compound  space group  system  theory  remark  result  measured
ordered GeTe0.25Se0.75  -  2D form  DFT-HSE06  -  ionization energy 4.73 eV  -
Pt  Fm-3m  substitutional palladium impurity (Pd_{Pt}), 1-in-27 replacement  PET-OMat-S (machine-learned potential)  -  substitution energy -0.13 eV  -
ordered PbTe0.25S0.5Se0.25  Pmmm  -  DFT-PBEsol  doubtful: the cell and its end members may not have kept one structure  energy of mixing from Pb4S3Se and Pb4Te3Se in the Pmmm structure 42.61 meV/atom  -
ordered Ge0.25Si0.75  R3m  +1.5% biaxial epitaxial strain on (0001), i.e. {111} referred to the cubic parent cell  DFT-PBEsol  -  lattice constant a 3.938 Å; lattice constant c 18.93 Å  -
NbLuO4  P2/c  (001) surface, thickness t = 7.8 Å  DFT-PBEsol  -  ionization energy 7.29 eV  -
chalcopyrite GaP0.5As0.5  -  -  DFT-PBEsol  -  lattice constant a 5.548 Å; lattice constant c 11.09 Å; density 4.777 g/cm³; mean distance to the nearest neighbour 2.382 Å; mean distance from As to its 4 nearest neighbours 2.443 Å  -
Pd4TeSe7  P3m1  -  DFT-PBEsol  -  formation energy -0.34 eV per atom  -
anatase-type ZrO2  I41/amd  Y substituting for Zr, 1 in 10  vdW-DF-C09  doubtful: it includes the strain energy of another functional's geometry  substitution energy 2.66 eV  -
CdI2  R3m  2D form, 1 layer thick  PBE+D3(BJ)  -  ionization energy 6.28 eV  -
ordered Ge0.4Si0.6  C2/m  -  SevenNet-0 (machine-learned potential)  -  volume 21.6 Å³ per atom  -
HfZr2N3  P-3m1  -  WC  -  density of states within about 0.2 eV of the Fermi level 0.292 states/eV per atom  -
ScLu3S4  Pm-3m  neutral scandium monovacancy (V_{Sc}), 32-atom supercell, referenced to the pure elements  DFT-PBE  doubtful  formation energy 0.24 eV  -
ordered Sn0.5Ge0.5O2  P21/c  (010) surface, thickness t = 4.7 Å  PBE0@PBE  -  theoretical band gap 4.22 eV  -
ordered Hf0.5Zr0.5O2  P21  -  SevenNet-l3i5+D3(BJ) (machine-learned potential)  -  formation energy -3.52 eV per atom  -
ordered RuP0.5Sb0.5  Pmn21  -  MACE-MPA-0 (machine-learned potential)  -  formation energy -0.33 eV per atom  -
Sn3SSe2  P-3m1  (10-10) surface, thickness t = 7.2 Å  DFT-PBE  -  electron affinity 4.25 eV  -
TaNbTe8  P422  (100) surface, 19.4 Å film  DFT-r2SCAN  -  work function 4.83 eV  -
Ir6CrMnSi8  R3  -  DFT-PBEsol  -  density 11.89 g/cm³; mean distance to the nearest neighbour 2.380 Å; lattice constant a 6.672 Å; lattice constant c 16.14 Å; mean distance from Cr to its 13 nearest neighbours 2.677 Å; mean distance from Mn to its 13 nearest neighbours 2.666 Å  -
Y2ScAlN4  Cm  -  DFT-PBE  -  formation energy -1.40 eV per atom  -
VAuZn2  P4/mmm  -  DFT-PBEsol  -  lattice constant a 2.734 Å; lattice constant c 7.652 Å; density 10.99 g/cm³; mean distance to the nearest neighbour 2.686 Å; shortest distance between two atoms 2.670 Å  -
CaF2  I4/mmm  (001) biaxial strain, ε∥ = +1%  DFT-PBE  -  lattice constant a 3.939 Å; lattice constant c 5.477 Å  -
SnCuO2  -  sheet  DFT-PBE  doubtful  density of states within about 0.4 eV of the Fermi level 0.328 states/eV per atom  -
Ga4P3N  P-43m  -  optB88-vdW  -  energy of mixing from GaP and GaN in the F-43m structure 152.9 meV/atom  -
Bi2Sn6AuPd  P2  (001) surface, thickness t = 5.9 Å  DFT-PBEsol  -  mean distance to the nearest neighbour 2.794 Å; distance between the film's outermost nuclei 3.204 Å; shortest distance between two atoms 2.726 Å  -
perovskite MgGeO3  -  (001) surface, thickness t = 5.0 Å  HSE06@PBE  -  electron affinity 3.56 eV  -
FeNi  -  film with its surfaces parallel to the (110) planes, thickness ≈ 9 Å, indexed as {100} in the underlying cubic cell, Ru substituted for the outermost Fe  DFT-PBE  -  magnetic moment 1.46 μB per atom  -
GaLiO2  Pna21  (100) surface, thickness t = 8.1 Å  DFT-HSE06  -  theoretical band gap 3.59 eV  bulk GaLiO2 (orthorhombic, Pna21): band gap 5.6 eV
WSe2  P63/mmc  (0001) biaxial strain, ε∥ = -1.2%  PBEsol0  -  theoretical widest gap near the Fermi level 2.111 eV; theoretical gap between filled and empty levels 2.111 eV  unstrained WSe2 (2H, P63/mmc): band gap 1.2 eV (bulk, indirect)
ordered LiGa0.5Al0.5O2  C2/m  (010) surface, thickness t = 5.7 Å  HSE06@PBE  -  theoretical band gap 4.73 eV  -
Na  Pm-3n  (001) surface, thickness t = 14.1 Å  EAM (force field)  -  surface energy 0.16 J/m²  Na (Im-3m): mean surface energy 0.28 J/m²
WN  P3m1  neutral nitrogen monovacancy (V_{N}), supercell of 36 atoms  DFT-r2SCAN  -  mean outward shift of the defect site's first shell of neighbours -0.099 Å; largest shift of a host atom 0.154 Å  -
ZrWC2  P-6m2  (11-20) surface, 7.7 Å film  r2SCAN+SOC  doubtful: it includes the strain energy of another functional's geometry  surface energy 3.41 J/m²  -